First-principles data

compound & space group & case & theory & result \\
\hline
tetragonal Cs$_{8}$Pt & I4/m, No. 87 & compare: mixture & DFT-LDA & volume in LDA 75.46 Å³ per atom; formation energy in LDA 0.033 eV per atom \\
rhombohedral Si$_{13}$C$_{14}$P & R3, No. 146 & compare: mixture & DFT-LDA & volume in LDA 10.04 Å³ per atom; formation energy in LDA -0.239 eV per atom \\
monoclinic BeGa$_{2}$O$_{4}$ & P2$_{1}$/m, No. 11 & compare: mixture & DFT-LDA & volume in LDA 10.91 Å³ per atom; formation energy in LDA -2.371 eV per atom \\
triclinic Sr$_{3}$Nb$_{3}$Mo$_{4}$S$_{14}$F$_{3}$ & P1, No. 1 & compare: mixture & DFT-LDA & volume in LDA 18.71 Å³ per atom; formation energy in LDA -1.753 eV per atom \\
V2SnC MAX phase & P63/mmc & compare: mixture & DFT-LDA & volume in LDA 12.84 Å³ per atom; formation energy in LDA -0.433 eV per atom; largest moment on an atom in LDA 0.00 μB \\